HLE16 gives Ti2SnHfS8 (P3m1) (remark: doubtful) an electron effective mass of 1.39 m₀.
r2SCAN+rVV10 gives FrCsMnF5 (Pmmm) (remark: doubtful) an electron effective mass of 7.56 m₀.
r2SCAN meta-GGA predicts that beryllium chloride (Ibam) (in the BeBr2 lattice) has an electron effective mass of 0.47 m₀.
DFT-LDA predicts that CH3Br (Cmc21) has an electron effective mass of 0.76 m₀.
DFT (PBEsol) predicts that ZrTiO4 (P2/c) (-3% biaxial strain in the (010) plane, other dimensions held) has an electron effective mass of 1.72 m₀.
GLLB-SC predicts that tetragonal barium titanate (P4mm) has an electron effective mass of 0.80 m₀. In the lab, it shows an electron mass of 6.5 m_e (n-type).
r2SCAN meta-GGA gives B6PAs3Sb2 (P3m1) an electron effective mass of 0.33 m₀.
r2SCAN meta-GGA predicts that Cs2SnCl3Br (I4mm) has an electron effective mass of 0.27 m₀.
r2SCAN meta-GGA gives Cs3NaPd2H4 (Amm2) an electron effective mass of 0.36 m₀.
mBJ predicts that In3AlP3Sb (Pm) has an electron effective mass of 0.14 m₀.
TASK gives wurtzite ZnTe (P63mc) (-0.8% biaxial strain in the (10-10) plane) an electron effective mass of 0.18 m₀. As measured, unstrained ZnTe (cubic (Td), F-43m) has an electron mass of 0.12 m_e (single crystal).
HSE06 hybrid DFT gives C6H8Cl2N2Pd (P2/c) an electron effective mass of 1.64 m₀.
HSE06 hybrid DFT gives Pb5CdSeTe5 (P3m1) (-1.6% biaxial strain in the (0001) plane) an electron effective mass of 0.20 m₀.
DFT-LDA gives Cs2LaYO4 (P2/m) an electron effective mass of 0.51 m₀.
DFT (PBEsol) gives gamma-Ge3N4 (Fd-3m) (-1.6% biaxial strain in the (110) plane) an electron effective mass of 0.35 m₀.
r2SCAN meta-GGA gives CsGeO6Br (P312) (remark: doubtful: two programs disagree under PBEsol) an electron effective mass of 0.75 m₀.
DFT (PBEsol) gives Mg2LuSbO6 (C2/m) an electron effective mass of 0.32 m₀.
rVV10 gives C14H12O8S4 (P-1) (uniaxially strained by -0.5% along [001]) (remark: doubtful: the cell isn't fully relaxed) an electron effective mass of 3.12 m₀.
DFT (PBEsol) gives ScIn2AlGaN5 (Cm) an electron effective mass of 0.23 m₀.
DFT (PBEsol) gives indium disilicate (C2/m) ((010)-plane biaxial strain: -4.5%, cell clamped out of plane) an electron effective mass of 0.38 m₀.
DFT (PBEsol) predicts that Cs2PdF3I (Amm2) (remark: doubtful) has an electron effective mass of 1.25 m₀.
r2SCAN meta-GGA predicts that BaSr2MgAs2O (I4mm) (in the BaSr2MgSb2O lattice) has an electron effective mass of 0.12 m₀.
TASK gives SnGe3Se3Te (Amm2) an electron effective mass of 0.70 m₀.
DFT-LDA predicts that Hf2PtNiGe2 (R3m) has an electron effective mass of 0.71 m₀.